Computed values

Q: What does r2SCAN on HSE06 geometries give for La on Zr's site next to W on Hf's site in HfZrO4 (Pc) (polar orthorhombic phase, Hf and Zr in alternate (001) planes, charge -1, spin 1, about C1 symmetry, nucleus: Zr with 7 O at 2.04 to 2.25 Å, 3.43 Å from the atom with the most spin) (remark: hardly checked against measurements for such a metal; the isotropic part is numerically unsure by about 3 MHz; the isotropic part lacks core polarization; in a test radical the isotropic part was over 25% off the all-electron value)?
A: The ⁹¹Zr Fermi contact term A_iso is -5.35 MHz.